Formula  Case  Functional  Remark  Result
two-atom system of uncharged Be and K in free space  lowest-lying state found, measured from the free-atom dissociation limit  scalar-relativistic ωB97M-V  not checked against measurements  energy relative to the separated atoms at R = 2.2 Å 1.412 eV; energy relative to the separated atoms at R = 2.4 Å 0.894 eV; energy relative to the separated atoms at R = 2.6 Å 0.443 eV; energy relative to the separated atoms at R = 2.8 Å 0.161 eV; energy relative to the separated atoms at R = 3 Å 0.008 eV
two-atom system of uncharged K and Lu in free space  lowest-lying state found, measured from the free-atom dissociation limit  scalar-relativistic CCSD(T)  not checked against measurements  energy relative to the separated atoms at R = 1 Å 142.1 eV; energy relative to the separated atoms at R = 1.1 Å 94.41 eV; energy relative to the separated atoms at R = 1.2 Å 64.46 eV; energy relative to the separated atoms at R = 1.3 Å 45.17 eV; energy relative to the separated atoms at R = 1.4 Å 32.19 eV; energy relative to the separated atoms at R = 1.5 Å 23.07 eV
two-atom system of uncharged Se and Pd in free space  lowest-lying state found, measured from the free-atom dissociation limit  scalar-relativistic LDA  not checked against measurements; the basis may hold a barely bound electron too tightly  energy relative to the separated atoms at R = 0.35 Å 6411.2 eV
an isolated pair of neutral Cl and Co atoms  lowest electronic state found, relative to the separate atoms  scalar-relativistic ωB97M-V  not checked against measurements  energy relative to the separated atoms at R = 0.2 Å 8741.7 eV; energy relative to the separated atoms at R = 0.25 Å 5469.5 eV; energy relative to the separated atoms at R = 0.3 Å 3573.0 eV; energy relative to the separated atoms at R = 0.35 Å 2400.9 eV; energy relative to the separated atoms at R = 0.4 Å 1662.3 eV; energy relative to the separated atoms at R = 0.45 Å 1191.2 eV
an isolated pair of neutral Cr and Cu atoms  lowest electronic state found, relative to the separate atoms  scalar-relativistic MP2  not checked against measurements  energy relative to the separated atoms at R = 0.25 Å 7562.7 eV; energy relative to the separated atoms at R = 0.3 Å 4880.5 eV; energy relative to the separated atoms at R = 0.35 Å 3327.5 eV; energy relative to the separated atoms at R = 0.4 Å 2368.3 eV; energy relative to the separated atoms at R = 0.45 Å 1648.2 eV; energy relative to the separated atoms at R = 0.5 Å 1152.0 eV
two-atom system of uncharged Ca and Rb in free space  lowest-lying state found, measured from the free-atom dissociation limit  scalar-relativistic CCSD(T)  not checked against measurements  energy relative to the separated atoms at R = 0.9 Å 214.3 eV; energy relative to the separated atoms at R = 1 Å 144.0 eV; energy relative to the separated atoms at R = 1.1 Å 100.6 eV; energy relative to the separated atoms at R = 1.2 Å 71.57 eV; energy relative to the separated atoms at R = 1.3 Å 51.22 eV; energy relative to the separated atoms at R = 1.4 Å 37.23 eV
two-atom system of uncharged Lu and Bi in free space  lowest-lying state found, measured from the free-atom dissociation limit  scalar-relativistic LDA  not checked against measurements  energy relative to the separated atoms at R = 0.45 Å 7777.0 eV; energy relative to the separated atoms at R = 0.5 Å 5436.4 eV; energy relative to the separated atoms at R = 0.6 Å 2785.4 eV; energy relative to the separated atoms at R = 0.7 Å 1542.9 eV; energy relative to the separated atoms at R = 0.8 Å 894.1 eV; energy relative to the separated atoms at R = 0.9 Å 537.9 eV
two-atom system of uncharged Zn and In in free space  lowest-lying state found, measured from the free-atom dissociation limit  scalar-relativistic ωB97M-V  not checked against measurements  energy relative to the separated atoms at R = 2.2 Å 0.872 eV; energy relative to the separated atoms at R = 2.4 Å 0.194 eV; energy relative to the separated atoms at R = 2.6 Å -0.091 eV
two-atom system of uncharged P and Hg in free space  lowest-lying state found, measured from the free-atom dissociation limit  scalar-relativistic Hartree-Fock  not checked against measurements  energy relative to the separated atoms at R = 0.6 Å 970.2 eV; energy relative to the separated atoms at R = 0.7 Å 583.6 eV; energy relative to the separated atoms at R = 0.8 Å 360.2 eV; energy relative to the separated atoms at R = 0.9 Å 223.6 eV; energy relative to the separated atoms at R = 1 Å 140.3 eV; energy relative to the separated atoms at R = 1.1 Å 89.87 eV
two-atom system of uncharged S and V in free space  lowest-lying state found, measured from the free-atom dissociation limit  scalar-relativistic PBE0  not checked against measurements  energy relative to the separated atoms at R = 0.2 Å 7152.1 eV; energy relative to the separated atoms at R = 0.25 Å 4592.5 eV; energy relative to the separated atoms at R = 0.3 Å 3041.7 eV; energy relative to the separated atoms at R = 0.35 Å 2068.1 eV; energy relative to the separated atoms at R = 0.4 Å 1458.5 eV; energy relative to the separated atoms at R = 0.45 Å 1063.0 eV
system of two uncharged Ti atoms in free space  lowest-lying state found, measured from the free-atom dissociation limit  scalar-relativistic PBE0  not checked against measurements  energy relative to the separated atoms at R = 1.1 Å 38.48 eV; energy relative to the separated atoms at R = 1.2 Å 22.54 eV; energy relative to the separated atoms at R = 1.3 Å 12.41 eV; energy relative to the separated atoms at R = 1.4 Å 6.159 eV; energy relative to the separated atoms at R = 1.5 Å 2.533 eV; energy relative to the separated atoms at R = 1.6 Å 0.377 eV
two-atom system of uncharged Nb and Lu in free space  lowest-lying state found, measured from the free-atom dissociation limit  scalar-relativistic r2SCAN  not checked against measurements  energy relative to the separated atoms at R = 1.4 Å 30.90 eV; energy relative to the separated atoms at R = 1.5 Å 18.36 eV; energy relative to the separated atoms at R = 1.6 Å 10.45 eV; energy relative to the separated atoms at R = 1.8 Å 2.669 eV; energy relative to the separated atoms at R = 2 Å -0.308 eV; energy relative to the separated atoms at R = 2.2 Å -1.376 eV